DFT results

Formula & Space group & Theory & Remark & Result \\
\hline
Sr$_2$CoTeO$_6$ & P$\bar{1}$ & r²SCAN+U shifted to the HSE06 gap & - & static refractive index n(0) 1.95; high-frequency dielectric constant ε$_∞$ 3.81; refractive index at 589 nm 1.99; long-wavelength birefringence 0.017; birefringence Δn at 589 nm 0.018; Abbe number (ν$_d$) 32 \\
Mo2AlB2 & P4/mbm & DFT-r2SCAN & metallic, and in good metals electrons carry most of the heat & Pugh's ratio B/G 1.67; longitudinal wave speed c$_L$ 8.21 km s⁻¹; v$_t$ 4.74 km s⁻¹; average sound velocity 5.26 km s⁻¹; Debye temperature 708 K; amorphous limit of the lattice thermal conductivity 2.0 W/m-K \\
Y$_2$Cu$_3$Al & P6$_3$/mmc & DFT-r2SCAN & - & absorption cross section per particle volume (C$_{abs}$/V) for a small sphere immersed in water, 400 to 700 nm 19 μm²/μm³; absorption cross section per particle volume (C$_{abs}$/V) for a small sphere immersed in water, 700 to 1350 nm 5.1 μm²/μm³ \\
Y3GaN & Pm-3m & DFT-r2SCAN & - & heat of formation -1.12 eV/atom \\